| crystal | symmetry | theory | result |
|---|---|---|---|
| Ge3As2Te6 | R3m, #160 | r2SCAN+rVV10 | CIELAB lightness L* 89; color coordinate a* -1; colour coordinate b* -1; CIELAB chroma C* 2 |
| Sc4Pd3Ag | P4/mmm, #123 | DFT (r2SCAN) | EFG tensor eigenvalue Vzz for Ag 1.95 ×10²¹ V/m²; η of the EFG at Ag 0.00 |
| BaSnAsO | P63mc, #186 | r2SCAN+rVV10 | EFG tensor eigenvalue Vzz for Ba 7.14 ×10²¹ V/m²; η of the EFG at Ba 0.00; magnitude of e²qQ/h at the Ba site 40.7 MHz; maximum barium nuclear quadrupole resonance (NQR) frequency 20.4 MHz; EFG tensor eigenvalue Vzz for Sn -6.71 ×10²¹ V/m²; η of the EFG at Sn 0.00 |
| SrCaAgIn | F-43m, #216 | DFT (r2SCAN) | bulk elastic modulus 35 GPa |
| Cs2Cu3IrF12 | R-3m, #166 | DFT (r2SCAN) | average electron effective mass 11.00 m0 |
| Ta2PdS5 | C2/m, #12 | DFT (r2SCAN) | plasma frequency ωp 1.32 eV; Fermi-surface rms average of vF 1.89 ×10⁵ m/s; bulk resistivity × electron mean free path 64.2 ×10⁻¹⁶ Ω m²; lowest plasma frequency ωp 0.73 eV; maximum plasma energy ħω_p 1.66 eV; product of resistivity and electron mean free path along the most favourable axis 36.6 ×10⁻¹⁶ Ω m² |
| Sr4N2BrCl | P2/m | DFT (r2SCAN) | atomic volume 23.8 Å3/atom |
| NbV2W3Mo6 | Cmmm, #65 | DFT (r2SCAN) | unscreened Drude plasma energy 6.54 eV; minimum unscreened plasma energy over polarizations 6.13 eV; lowest plasmon excitation energy 10.90 eV; localized surface plasmon resonance quality factor −ε1/ε2 at 633 nm 0.08; fraction of incident sunlight absorbed by an opaque specimen 34 %; luminous transmittance of a 10 nm thick film 16 % |